- Th2InH4 (thorium indium hydride) (I4/mcm): MACE-MPA-0 (machine-learned potential) (remark: without LO-TO splitting) highest phonon wavenumber at q = 0 (without LO–TO splitting) 1219 cm^-1
- Pb4C3Ge (P-4m2): PBE+D3(BJ) (remark: without LO-TO splitting) highest phonon wavenumber at q = 0 (without LO–TO splitting) 487 cm^-1
- HgMnS2 (P3m1): DFT-LDA (remark: not the ground state; without LO-TO splitting) highest phonon wavenumber at q = 0 (without LO–TO splitting) 312 cm^-1
- In2AlAsSb2 (Imm2): SevenNet-0 (machine-learned potential) (remark: without LO-TO splitting) highest phonon wavenumber at q = 0 (without LO–TO splitting) 296 cm^-1
- In3BP2As2 (Pm): PET-OMat-S (machine-learned potential) (remark: without LO-TO splitting) highest phonon wavenumber at q = 0 (without LO–TO splitting) 551 cm^-1
- BiSbSeTe2 (R3m), +1.2% biaxial strain in the (0001) plane: PBE+D3(BJ) (remark: without LO-TO splitting) highest phonon wavenumber at q = 0 (without LO–TO splitting) 166 cm^-1
- Lu2CH2 (I-4m2): r2SCAN meta-GGA (remark: doubtful; without LO-TO splitting) highest phonon wavenumber at q = 0 (without LO–TO splitting) 1655 cm^-1
- La-Cu compound LaCu2 (P6/mmm): DFT (PBEsol) (remark: without LO-TO splitting) highest phonon wavenumber at q = 0 (without LO–TO splitting) 191 cm^-1